First-principles data

optPBE-vdW run on Au5Cu4Al (#123), V_Cu^{0} defect (next to 8 Au and 6 Cu), supercell size: 40 atoms, reference: pure elements (remark: doubtful: it includes the strain energy of another functional's geometry) finished: formation energy = 0.28 eV
r²SCAN run on (010)-oriented Rh4NiZn surface (#12), 11.8 Å thick film finished: γ_surf = 2.59 J/m²
vdW-DF2 run on Cs5Nb2S4Br9 (#71), V_Nb^{0} defect, supercell size: 40 atoms, reference: pure elements (remark: doubtful: it includes the strain energy of another functional's geometry) finished: formation energy = 5.26 eV
r2SCAN+D3(BJ)-ATM run on MgSc2SnN4 (#25), V_Sn^{0} defect, supercell size: 32 atoms, reference: pure elements finished: formation energy = 6.95 eV
r²SCAN run on (11-20)-oriented HfAuZn4 surface (#191), 8.6 Å thick film finished: computed Eg = 0.00 eV
rev-vdW-DF2 run on (010)-oriented Rb3LuF6 surface (#12), 13.1 Å thick film finished: computed Eg = 4.34 eV
r²SCAN run on Ca3Ni6Cu2Al (#12), V_Ca^{0} defect (16-fold site), 36-atom host supercell finished: electronic density of states near the Fermi level (within about 0.4 eV) = 0.646 states/eV per atom
HISS run on Sc5Si3 (#193), Ni_Si defect, sublattice concentration 1/12 finished: electronic density of states near the Fermi level (within about 0.4 eV) = 0.457 states/eV per atom